First-principles data

Crystal  Symmetry  Method  Result
FeMo2S4  C2/c  r2SCAN shifted to the HSE06 gap  refractive index n for 589 nm light polarised at 41° to the c axis 3.64; n(589 nm) at 16° from the a axis 4.09; refractive index along the b axis at 589 nm 5.09
CsYAs2S7  C2  r2SCAN+rVV10 shifted to the HSE06 gap  index of refraction at 589 nm for light polarized perpendicular to the ab-plane 2.31; refractive index along the b axis at 589 nm 2.33; a-axis refractive index at 589 nm 2.39
Cs3PtO2  Pnnm  r2SCAN+rVV10 shifted to the HSE06 gap  a-axis refractive index at 589 nm 1.86; refractive index along the b axis at 589 nm 1.98; nc(589 nm) 1.89
RbAuPaTe3  Cmcm  r2SCAN+rVV10 shifted to the HSE06 gap  a-axis refractive index at 589 nm 3.04; refractive index along the b axis at 589 nm 2.76; nc(589 nm) 3.19
AgInZrTe3  P21/m  r2SCAN shifted to the HSE06 gap+SOC  refractive index n for 589 nm light polarised at 5° to the c axis 3.83; refractive index along the b axis at 589 nm 3.86; refractive index at 589 nm nearly normal to the bc plane 4.05
C10H6N2O4Se2  P21/c  r2SCAN+rVV10 shifted to the HSE06 gap  refractive index along the b axis at 589 nm 1.35; refractive index n for 589 nm light polarised at 11° to the c axis 1.84; n(589 nm) at 45° from the a axis 2.18
C12H14ClN3  P-1  r2SCAN+rVV10 shifted to the HSE06 gap  index of refraction at 33° to the b-axis for a wavelength of 589 nm 1.58; 589 nm index of refraction with vibration direction nearly normal to (001) 1.84; n(589 nm) at 32° from the a axis 3.37
sodium hexanitroiridate(III) (Na3Ir(NO2)6)  R-3m  r2SCAN shifted to the HSE06 gap  refractive index for 589 nm light polarised normal to the c axis 1.76; nc(589 nm) 2.01